1. gas-phase oxidative addition Rh(hfac)(CO)2 + Si2H6 → Rh(SiH3)2(hfac)(CO)2, hfac: hexafluoroacetylacetonate: transition-state theory with Eckart tunneling on r2SCAN-D4//ωB97X-D3(BJ) (remark: the same calculation in ωB97M-V missed its lab check on rates; may be far slower at low pressure) log10 of the rate constant in cm³ molecule⁻¹ s⁻¹ (100 °C, high-pressure limit) -23.9, log10 of the rate constant in cm³ molecule⁻¹ s⁻¹ (200 °C, high-pressure limit) -22.0, log10 of the rate constant in cm³ molecule⁻¹ s⁻¹ (300 °C, high-pressure limit) -20.7, log10 of the rate constant in cm³ molecule⁻¹ s⁻¹ (400 °C, high-pressure limit) -19.8
2. the gas-phase abstraction Ru(CH2CHCHCH2)(PhEt) + NH2 → Ru(cyclo[C(CHCH3)CHCHCHCHCH])(CH2CHCHCH2) + NH3, PhEt: ethylbenzene: transition-state theory with Eckart tunneling on PW6B95-D3(BJ)//ωB97X-D3(BJ) (remark: not checked against measurements) log10 of the rate constant in cm³ molecule⁻¹ s⁻¹ (100 °C, high-pressure limit) -14.8, log10 of the rate constant in cm³ molecule⁻¹ s⁻¹ (200 °C, high-pressure limit) -14.5, log10 of the rate constant in cm³ molecule⁻¹ s⁻¹ (300 °C, high-pressure limit) -14.3, log10 of the rate constant in cm³ molecule⁻¹ s⁻¹ (400 °C, high-pressure limit) -14.1
3. In(CH3)2I + HI → In(CH3)I2 + CH4 (gas-phase protonolysis): transition-state theory with Eckart tunneling on r2SCAN-D4//ωB97X-D3(BJ) (remark: the same calculation in ωB97M-V missed its lab check on rates) log10 of the rate constant in cm³ molecule⁻¹ s⁻¹ (100 °C, high-pressure limit) -15.6, log10 of the rate constant in cm³ molecule⁻¹ s⁻¹ (200 °C, high-pressure limit) -15.2, log10 of the rate constant in cm³ molecule⁻¹ s⁻¹ (300 °C, high-pressure limit) -14.8, log10 of the rate constant in cm³ molecule⁻¹ s⁻¹ (400 °C, high-pressure limit) -14.5
4. the gas-phase ligand exchange NbF5 + GeH4 → NbHF4 + GeH3F: transition-state theory with Eckart tunneling on CCSD(T)//ωB97X-D3(BJ) (remark: not checked against measurements; its basis overbinds saddles with such heavy atoms, so the barrier is probably too low) log10 of the rate constant in cm³ molecule⁻¹ s⁻¹ (100 °C, high-pressure limit) -27.5, log10 of the rate constant in cm³ molecule⁻¹ s⁻¹ (200 °C, high-pressure limit) -24.4, log10 of the rate constant in cm³ molecule⁻¹ s⁻¹ (300 °C, high-pressure limit) -22.3, log10 of the rate constant in cm³ molecule⁻¹ s⁻¹ (400 °C, high-pressure limit) -20.9